Computed values

Ag2PdF4 (P21/c)
functional: DFT (PBEsol)
remark: doubtful
hole mass (harmonic mean over directions): 1.753 m_e

HfTaC2 (P4/nmm)
functional: HLE17
density of states within about 0.2 eV of the Fermi level: 0.295 states/eV per atom

In3GaAl3P7 (Cm), neutral In-on-Al antisite defect (site 2 of 3), 42 atoms per supercell
functional: HSE06 hybrid DFT
theoretical widest gap near the Fermi level: 1.883 eV
theoretical gap between filled and empty levels: 1.883 eV

GeAs2 (Pbam), 2D form, 1 layer thick
functional: HSEsol
ionization potential: 5.56 eV

YAP (YAlO3)
functional: DFT (PBEsol)
mean electron effective mass: 1.49 electron masses

Mg3Y3PdCuGa (P-6)
functional: r2SCAN-L
remark: doubtful: it includes the strain energy of another functional's geometry
formation energy: -0.48 eV per atom

Cu2GeSe2Te(100) slab (Imm2), thickness t = 8.1 Å
functional: r2SCAN meta-GGA
remark: doubtful: the gap is so narrow that the bands may be crossed or inverted
theoretical band gap: 0.09 eV

SrRh2As2 (P21/c), Y-for-Sr substitution, substituted fraction x = 1/8
functional: r2SCAN meta-GGA
substitution energy: 0.37 eV